DFT results

O vacancy in the vicinity of the a-InGaZnO4/a-SiO2 interface (model no. 2), distance to interface 1 = 2.3 Å, in a-InGaZnO4, nearest neighbors 1 × Ga, 1 × In, 1 × Zn by r2SCAN (remark: one site in one model; one charge is only metastable; the defect moves or rebonds away from this site; not converged with the cell's size; an unsure charge correction; a lower structure may be missing; the same calculation in HSE06 missed its lab check) => E(+2/+1) − EV, with EV of amorphous InGaZnO4 3.45 eV
O vacancy with added N near the amorphous Al2O3/amorphous InGaZnO4 interface, depth in a-InGaZnO4 = 6.4 Å, relative to interface 1 by TASK (remark: one site in one model; a metastable level in HSE06; the glass itself may hold the carrier; includes a wider rearrangement of the stack; its depth differs with its charge; the same calculation in HSE06 missed its lab check) => E(+2/+1) − EV, with EV of amorphous InGaZnO4 1.50 eV, E(+1/0) − EV, with EV of amorphous InGaZnO4 1.95 eV